Computed values

With VASP (PBEsol, Makov-Payne), we obtain for threefold-coordinated oxygen vacancy adjacent to Sc in polar HfO2 at Δμ(O) = −2 eV (remark: Fermi level 2 eV below the conduction edge) a defect formation energy of 2.37 eV.
Calculations on Cl (CN = 4) neighboring Ti and Mg (Y2O3 host, Δμ(O) = −4 eV) with our DFT code (r2SCAN, Freysoldt) (remark: Fermi level 2 eV below the conduction edge) yield a defect formation energy of 0.290 eV.
Calculations on threefold F beside Ge and La in ZrO2 at Δμ(O) = −3.7 eV with VASP (PBEsol, Makov-Payne) (remark: Fermi level 2 eV below the conduction edge) yield a defect formation energy of 1.94 eV.